DFT results

AuNi<sub>2</sub>Sn (Fm-3m), lattice fixed to that of PdNi<sub>2</sub>Sn
functional: LDA (VWN)
density of states within about 0.2 eV of the Fermi level: 0.479 states/eV per atom
mean Fermi velocity: 7.172 10⁵ m/s
largest spin moment on one atom: 0.000 μB

Li4CaCdSn2 (R-3m), on the lattice of Li4CaCdGe2
functional: revPBE
density of states within about 0.2 eV of the Fermi level: 0.214 states/eV per atom

CoNi3Si4 (R3), +1.5% biaxial strain in the (0001) plane
functional: GGA-PBE
density of states within about 0.2 eV of the Fermi level: 0.325 states/eV per atom
energy relative to the unstrained cell: 4.580 meV/atom
mean in-plane stress, positive in tension: 4.339 GPa

ZrHf<sub>2</sub>Si<sub>2</sub>Ge (Cmmm), under an applied pressure of 15 GPa
functional: r²SCAN
density of states within about 0.2 eV of the Fermi level: 0.371 states/eV per atom

ordered Ta<sub>0.5</sub>Nb<sub>0.5</sub>Cr<sub>2</sub> (F-43m)
functional: r²SCAN
density of states within about 0.2 eV of the Fermi level: 0.928 states/eV per atom

Pt6GaPb (P4/mmm), +0.5% biaxial strain in the (100) plane
functional: r²SCAN
density of states within about 0.2 eV of the Fermi level: 0.483 states/eV per atom
energy relative to the unstrained cell: 0.510 meV/atom
mean in-plane stress, positive in tension: 0.989 GPa

gamma-TiAl (P4/mmm)
functional: GGA-PBEsol
density of states within about 0.2 eV of the Fermi level: 0.908 states/eV per atom
mean Fermi velocity: 3.677 10⁵ m/s

rock-salt LaSb (Fm-3m), +2% biaxial strain in the (001) plane
functional: rSCAN
remark: doubtful
density of states within about 0.2 eV of the Fermi level: 0.071 states/eV per atom

Ba<sub>2</sub>CuWO<sub>6</sub> (Fm-3m), shear strain of +3.6% between the [110] and [001] directions
functional: DFT-LDA
density of states within about 0.2 eV of the Fermi level: 0.393 states/eV per atom
largest spin moment on one atom: 0.000 μB

VRuO<sub>4</sub> (Cmmm)
functional: PBEsol+U
density of states within about 0.2 eV of the Fermi level: 0.589 states/eV per atom

Cu<sub>2</sub>SnMoSe<sub>6</sub> (R3)
functional: RPBE
density of states within about 0.2 eV of the Fermi level: 0.443 states/eV per atom

Ti4CN3 (Pm-3m)
functional: GGA-PBE
density of states within about 0.2 eV of the Fermi level: 0.367 states/eV per atom